[DFT-LDA] hexagonal Pd2Si3 (P6_3/mmc), +2.4% uniaxial strain along [0001], other dimensions held: density of states N(E) averaged over approximately EF ± 0.2 eV = 0.293 states/eV per atom, ΔE vs. the undeformed cell = 7.460 meV per atom, σ_uniaxial (tensile > 0) = 6.381 GPa
[HSE06 hybrid DFT] orthorhombic V2Ni (Fmmm), -1% biaxial strain in the (010) plane: atomic volume = 11.9 Å³ per atom